Simulation summary

## ZnGa₂O₄ (011) (No. 74), terminated by a half layer of Zn₂Ga over O, from the bulk band edges
DFT-HSE06 results
VBM depth below vacuum: 6.44 eV

## t-ZrO₂, substitutional Cu impurity at the Zr site
r2SCAN with HSE06 band edges results
remark: further charges may be stable
zero-phonon line energy E_ZPL for capture of an electron by the defect with charge -1: 3.66 eV
E_rel (e⁻ capture at q = -1): 0.89 eV
average phonon energy for electron capture in charge state -1: 54 meV
S (Huang–Rhys, lower bound) for e⁻ capture at q = -1: 16.5
classical barrier for electron capture by multiphonon emission at a center of charge -1: 2.18 eV
vertical emission energy for radiative electron capture by the -1 state: 2.78 eV

## Sr2RhF8 (C2/m), (110) surface, ending in F over Sr
DFT-r2SCAN results
magnetization integrated within the sphere around each topmost Rh atom: 0.56 μB

## MoCo₂B₄ (112) (No. 71), terminated by B over CoB
DFT-r2SCAN results
mean in-plane tensile surface stress: 4.7 N/m